Computed values

Formula; System; Functional; Remark; Result
H/Si(111) at 1 ML on top Si sites with 5.2 H atoms per nm² swapped for Cl; one impact of a neutral 50 eV Ar atom, normal incidence, aimed 0.1 Å from the highest Si atom, on a line passing 0.10 Å from an H 1.5 Å above the top and 0.10 Å from an Si at the top, slab at 0 K; r²SCAN molecular dynamics; "not checked against measurements; one trajectory, not a mean"; "number of slab bonds broken and not re-formed between the remaining atoms after relaxation 4; number of new slab bonds among the atoms that stay, after relaxing 9"
α-SiO2(0001) (quartz) with 9.7 geminal Si–OH per nm²; one impact of a neutral 25 eV Ar atom, normal incidence, impact parameter 1.53 Å to a topmost O and 1.77 Å to H at 0.1 Å below the top, T = 0 K; r²SCAN molecular dynamics; "not checked against measurements; one trajectory, not a mean"; residual broken-bond count in the slab 0.00
bare TiN(100); one impact of a neutral 50 eV Ar atom, incident at 55° from the normal, on a line that passes 1.89 Å from N at the top and 1.72 Å from Ti 0.2 Å below the top, slab at 0 K; r²SCAN molecular dynamics; "not checked against measurements; one trajectory, not a mean"; residual broken-bond count in the slab 0.00
bare α-Al2O3(0001); one impact of a neutral 25 eV Ar atom, incident along the normal, on a line that passes 0.74 Å from O 0.1 Å below the top and 1.36 Å from Al at the top, slab at 0 K; r²SCAN molecular dynamics; "not checked against measurements; one trajectory, not a mean"; residual broken-bond count in the slab 0.00
clean Al(100) surface; one impact of a neutral 25 eV Ar atom, θi = 0° from the normal, aim point 0.1 Å off the topmost Al, impact parameter b = 0.10 Å (top Al) and 1.90 Å (Al, 2.1 Å deep), T_slab = 0 K; r²SCAN molecular dynamics; "not checked against measurements; one trajectory, not a mean"; "number of slab bonds broken and not re-formed between the remaining atoms after relaxation 11; number of new slab bonds among the atoms that stay, after relaxing 7"
clean Pt(111) surface; one impact of a neutral 4 eV Xe atom, 45° off normal, 0 K slab, initial line of flight 1.61 and 0.84 Å from two outermost-layer Pt atoms; r²SCAN molecular dynamics; "not checked against measurements; one trajectory, not a mean"; residual broken-bond count in the slab 0.00
clean Ru(0001) surface; one impact of a neutral 50 eV Ar atom, θi = 0° from the normal, aim point 0.1 Å off the topmost Ru, impact parameter b = 0.10 Å (top Ru) and 1.48 Å (Ru, 2.0 Å deep), T_slab = 0 K; r²SCAN molecular dynamics; "not checked against measurements; one trajectory, not a mean"; number of slab bonds broken and not re-formed between the remaining atoms after relaxation 0.00
pristine monoclinic HfO2(-111); one impact of a neutral 25 eV Ar atom, θ = 55°, impact parameters 1.80 Å to Hf at 1.2 Å below the top and 1.58 Å to O at 0.4 Å below the top, T = 0 K; r²SCAN molecular dynamics; "not checked against measurements; one trajectory, not a mean"; "number of slab bonds broken and not re-formed between the remaining atoms after relaxation 2; number of new slab bonds among the atoms that stay, after relaxing 3"
Si0.5Ge0.5(100)-2×1 passivated with one chlorine atom per dimer atom; one impact of a neutral 35 eV Ar atom, normal-incidence trajectory aimed 0.1 Å off the highest atom (Cl), 0.10 Å from Cl at height 2.0 Å above the top and 0.75 Å from top-level Ge, slab at 0 K; r²SCAN molecular dynamics; "not checked against measurements; a longer run might end differently; one trajectory, not a mean"; "number of slab bonds broken and not re-formed between the remaining atoms after relaxation 8; number of new slab bonds among the atoms that stay, after relaxing 13"
restructured model of amorphous Si3N4 containing NH2 and NH; one impact of a neutral 25 eV Ne atom, incident along the normal, aimed at a point 0.1 Å from the highest Si atom, on a line that passes 0.60 Å from H 0.7 Å above the top and 0.66 Å from N at the top, slab at 0 K; RPBE molecular dynamics; "not checked against measurements; one trajectory, not a mean; a learned potential made the glass"; "number of slab bonds broken and not re-formed between the remaining atoms after relaxation 3; number of new slab bonds among the atoms that stay, after relaxing 3"